Calculations on the reaction Si-O + CH3OH → Si-OCH3 + H-O of one molecule with one Si-O bond in low-k organosilicate glass (SiCOH) with a 2:3 CH3:Si ratio (Si27C18O45H54 supercell) (at the saddle point, for one site chosen for a low-lying TS (bond length 1.63 Å, attacked Si neighbors: 4 O, leaving O neighbors: 2 Si, Si–O–Si angle: 134°)) with r2SCAN+rVV10 (remark: the glass is a bond-switching model) yield an imaginary wavenumber with the rest of the glass held still of 637 cm-1, a distance from the attacked Si to the leaving O of 1.92 Å, a distance from the attacked Si to the molecule's O of 1.80 Å, a distance from the molecule's O to the transferred H of 1.31 Å and a distance from the leaving O to the transferred H of 1.12 Å.
Calculations on Co diffusing by the vacancy mechanism in tetragonal dimolybdenum nitride (Mo2N) (I4_1/amd, no. 141) (substituting for Mo, as a complex with a vacant Mo site) with optB86b-vdW on r2SCAN geometries (remark: not checked against measurements; the host's order may not be its lowest; the perfect host can distort, which makes this less sure; may not be converged with the cell's size) yield a solute-vacancy binding energy (positive if they attract) of -0.07 eV.
Calculations on gaseous Si(NMe2)3(OEt)⁺ (doublet, cation of: tris(dimethylamino)(ethoxy)silane) with ωB97X-D3(BJ) yield a largest N-Si-O angle of 120 degrees.
With r2SCAN with HSE06 band edges, we obtain for substitutional Li (LiSi) in silicon-I (at the chemical-potential limit giving the lowest formation energy, Δμ(Li) = -0.42 eV, Δμ(Si) = 0 eV (elemental references)) (remark: not checked against measurements) a formation energy with Fermi level at valence band top (charge +1) of 3.25 eV, a formation energy with Fermi level at valence band top (charge 0) of 3.52 eV, a formation energy with Fermi level at valence band top (charge -1) of 4.24 eV, a formation energy with Fermi level at valence band top (charge -2) of 5.40 eV and a formation energy with Fermi level in mid gap of 3.52 eV.
Calculations on CH3C(C)CHC* → CH2C(C)CHC* + H* on Ru(0001) with rev-vdW-DF2 (remark: not checked against measurements) yield a reaction energy (each species adsorbed separately) of -0.09 eV.
Calculations on a free-standing 0.71 nm thick (111) film of Al3Sc (Pm-3m) (3 atomic layers, with 3.5 O atoms/nm² adsorbed in an ordered layer on the top face) with DFT (r2SCAN) (remark: not checked against measurements) yield an adsorption energy per O atom (against ½ O2, negative if bound, without zero-point energy) of -4.85 eV.
Calculations on the IDB* inversion domain boundary on (10-10) in hexagonal zinc(II) oxide (ZnO) (P6_3mc, no. 186) (3% compressive strain normal to the plane, including the work done against the constant normal stress) with LDA on r2SCAN geometries (remark: not checked against measurements) yield a fault energy of 231 mJ/m².
Calculations on an extra La atom in amorphous Al2SiO5 (charge +3, mean over cells) with HSE06 on r2SCAN geometries (remark: not checked against measurements; a learned potential made the glass; a lower path may be missing) yield a barrier to migrate 10 Å from its lowest site of 4.19 eV.
Calculations on the gas-phase ion-pair formation e⁻ + SiH3(iPr-amd) → SiH2(iPr-amd)⁺ + H⁻ + e⁻ (iPr-amd: N,N'-diisopropylacetamidinato) with B2GP-PLYP-D3(BJ)//ωB97X-D3(BJ) (remark: not checked against measurements) yield a thermochemical threshold energy at 0 K of 7.32 eV.
With DFT (r2SCAN), we obtain for Mg on Al's site in α-Al2O3 (R-3c) (charge -1) a Bader charge of O (mean over 3 atoms 1.9 Å from the defect's centre) of -1.66 e, a Bader charge of O (mean over 3 atoms 2.1 Å from the defect's centre) of -1.66 e, a Bader charge of Al (one atom 2.7 Å from the defect's centre) of 2.51 e, a Bader charge of Al (mean over 3 atoms 2.8 Å from the defect's centre) of 2.51 e, a Bader charge of Al (mean over 3 atoms 3.2 Å from the defect's centre) of 2.51 e and a Bader charge of O (mean over 2 atoms 3.2 Å from the defect's centre) of -1.68 e.
With r2SCAN ΔSCF on r2SCAN+rVV10 geometries, we obtain for a C atom (in C2F3O2; bonded to 2 O and C) of the adsorbed product of the step OH* + CF3COOH → O2CCF3* + H2O on hydroxylated (111)-oriented MgO slab with 13.1 bridged OH groups per nm² (surface coverage 1.09 nm⁻²) (remark: not checked against measurements; the product may have lower forms) an initial-state part of the C 1s shift (relative to C bonded to 2 O and C in gaseous CF3COOH) of -2.35 eV.
Calculations on an In atom (bonded to 5 O; to 6 O without the defect; 3.57 Å from the defect) at interstitial H (charge -1; as a hydroxyl; nearest metals Ga at 2.4 Å, Zn at 2.5 Å, Ga at 2.6 Å, Zn at 2.6 Å and Zn at 3.0 Å) in low-density amorphous structure of InGaZnO4 at 5.24 grams per cubic centimetre with DFT (r2SCAN) (remark: not checked against measurements; a learned potential made the glass; metals trap two of the electrons, and in HSE06 such forms are almost never as stable as charge +1; includes a lasting rearrangement of the glass; without the cell's charged background, about 0.2 eV higher per unit of positive charge; with the core hole its sign may differ) yield an initial-state In 1s binding-energy shift (relative to its element's mean in the defect-free film) of 0.21 eV and an initial-state In 1s binding-energy shift (relative to the same atom without the defect) of 0.19 eV.